Q: What does vdW-DF2 give for B8 barium oxide (-1% (10$\bar{1}$0) biaxial strain)?
A: The energy relative to the unstrained cell is 1.912 meV/atom and the mean in-plane stress, positive in tension is -1.282 GPa.